DFT results

Q: What does r2SCAN on r2SCAN+rVV10 geometries give for a free-standing (111) film of 6 cation layers cut from cubic (fluorite, Fm-3m) CeO2 (1×2 cell, bare, doped with 2 Y for Ce and 1 O vacancy per 102 Å² cell, dopants in the outermost cation layer) (remark: the same calculation in r2SCAN+rVV10 missed its lab check)?
A: The E_seg(Y) relative to the slab's central layers (negative means segregation is preferred) is -0.013 eV per Y.